Computed values

tetragonal Sr4Bi2O in I4mm, n-type conduction
functional: HSE06 with spin–orbit coupling
Seebeck coefficient at 900 K (doping 1e+18 per cm³): -491 μV/K
Seebeck coefficient at 900 K (doping 1e+19 per cm³): -314 μV/K
Seebeck coefficient at 900 K (doping 1e+20 per cm³): -159 μV/K

orthorhombic AgRhGeS4 in Imma, n-type conduction
functional: r2SCAN with spin–orbit coupling
remark: The undoped crystal's own electrons and holes change the coefficient by 10 μV/K or more up to 10¹⁸ per cm³ at 900 K, and the second set's often at heavier doping and lower temperature too. Those values hang on the gap, and on giving electrons and holes the same relaxation time. r2SCAN usually makes a gap too narrow. HSE06 gives these bands a gap of 1.52 eV
Seebeck coefficient at 900 K (doping 1e+18 per cm³): -590 μV/K
Seebeck coefficient at 900 K (doping 1e+19 per cm³): -500 μV/K
Seebeck coefficient at 900 K (doping 1e+20 per cm³): -309 μV/K
Seebeck coefficient at 900 K (doping 1e+21 per cm³): -137 μV/K

tetragonal Sr4SbAsO in I4mm, n-type conduction
functional: HSE06 with spin–orbit coupling
Seebeck coefficient at 900 K (doping 1e+18 per cm³): -502 μV/K
Seebeck coefficient at 900 K (doping 1e+19 per cm³): -308 μV/K
Seebeck coefficient at 900 K (doping 1e+20 per cm³): -140 μV/K

cubic YRhTe in F-43m, p-type conduction
functional: r2SCAN with spin–orbit coupling
remark: The undoped crystal's own electrons and holes change the coefficient by 10 μV/K or more up to 10¹⁹ per cm³ at 900 K, and the second set's often at heavier doping and lower temperature too. Those values hang on the gap, and on giving electrons and holes the same relaxation time. r2SCAN usually makes a gap too narrow. HSE06 gives these bands a gap of 0.79 eV
Seebeck coefficient at 900 K (doping 1e+18 per cm³): 201 μV/K
Seebeck coefficient at 900 K (doping 1e+19 per cm³): 358 μV/K
Seebeck coefficient at 900 K (doping 1e+20 per cm³): 201 μV/K
Seebeck coefficient at 900 K (doping 1e+21 per cm³): 90 μV/K

trigonal ZnTiTeO6 in P-31c, n-type conduction
functional: r2SCAN with spin–orbit coupling
Seebeck coefficient at 900 K (doping 1e+18 per cm³): -715 μV/K
Seebeck coefficient at 900 K (doping 1e+19 per cm³): -517 μV/K
Seebeck coefficient at 900 K (doping 1e+20 per cm³): -322 μV/K
Seebeck coefficient at 900 K (doping 1e+21 per cm³): -144 μV/K

orthorhombic Pd2As in Cmc21, p-type conduction
functional: HSE06 with spin–orbit coupling
Seebeck coefficient at 900 K (doping 1e+18 per cm³): 0 μV/K
Seebeck coefficient at 900 K (doping 1e+19 per cm³): 0 μV/K
Seebeck coefficient at 900 K (doping 1e+20 per cm³): 0 μV/K
Seebeck coefficient at 900 K (doping 1e+21 per cm³): 6 μV/K

tetragonal Ag2CuAsSe4 in I-4, n-type conduction
functional: r2SCAN with spin–orbit coupling
remark: The undoped crystal's own electrons and holes change the coefficient by 10 μV/K or more up to 10¹⁹ per cm³ at 300 K, up to 10²⁰ at 600 K and up to 10²⁰ at 900 K, and the second set's often at heavier doping and lower temperature too. Those values hang on the gap, and on giving electrons and holes the same relaxation time. r2SCAN can close a real gap. HSE06 gives these bands a gap of 0.41 eV
Seebeck coefficient at 900 K (doping 1e+18 per cm³): -2 μV/K
Seebeck coefficient at 900 K (doping 1e+19 per cm³): -13 μV/K
Seebeck coefficient at 900 K (doping 1e+20 per cm³): -93 μV/K
Seebeck coefficient at 900 K (doping 1e+21 per cm³): -91 μV/K

Cu2CdO4 in I41/a, holes
functional: r2SCAN with spin–orbit coupling
remark: The undoped crystal's own electrons and holes change the coefficient by 10 μV/K or more up to 10¹⁹ per cm³ at 600 K and up to 10²⁰ at 900 K, and the second set's often at heavier doping and lower temperature too. Those values, of which some even have their sign reversed, hang on the gap, and on giving electrons and holes the same relaxation time. r2SCAN usually makes a gap too narrow. HSE06 gives these bands a gap of 1.76 eV
Seebeck coefficient at 900 K (doping 1e+18 per cm³): -233 μV/K
Seebeck coefficient at 900 K (doping 1e+19 per cm³): -158 μV/K
Seebeck coefficient at 900 K (doping 1e+20 per cm³): 301 μV/K
Seebeck coefficient at 900 K (doping 1e+21 per cm³): 225 μV/K

C16H22CdN4O8 in P-1, holes
functional: r2SCAN with spin–orbit coupling
Seebeck coefficient at 900 K (doping 1e+18 per cm³): 729 μV/K
Seebeck coefficient at 900 K (doping 1e+19 per cm³): 530 μV/K
Seebeck coefficient at 900 K (doping 1e+20 per cm³): 332 μV/K
Seebeck coefficient at 900 K (doping 1e+21 per cm³): 137 μV/K

orthorhombic Cs2Li14Pb3O14 in Immm, n-type conduction
functional: HSE06 with spin–orbit coupling
Seebeck coefficient at 900 K (doping 1e+18 per cm³): -571 μV/K
Seebeck coefficient at 900 K (doping 1e+19 per cm³): -374 μV/K
Seebeck coefficient at 900 K (doping 1e+20 per cm³): -188 μV/K
Seebeck coefficient at 900 K (doping 1e+21 per cm³): -53 μV/K

tetragonal SrPtGe3 in I4mm, n-type conduction
functional: HSE06 with spin–orbit coupling
Seebeck coefficient at 900 K (doping 1e+18 per cm³): -9 μV/K
Seebeck coefficient at 900 K (doping 1e+19 per cm³): -9 μV/K
Seebeck coefficient at 900 K (doping 1e+20 per cm³): -9 μV/K
Seebeck coefficient at 900 K (doping 1e+21 per cm³): -10 μV/K

rhombohedral Na3MoO3F3 in R3, p-type conduction
functional: r2SCAN with spin–orbit coupling
remark: The holes are so heavy that they may hop rather than move in bands, which the calculation assumes
Seebeck coefficient at 900 K (doping 1e+18 per cm³): 868 μV/K
Seebeck coefficient at 900 K (doping 1e+19 per cm³): 669 μV/K
Seebeck coefficient at 900 K (doping 1e+20 per cm³): 471 μV/K
Seebeck coefficient at 900 K (doping 1e+21 per cm³): 270 μV/K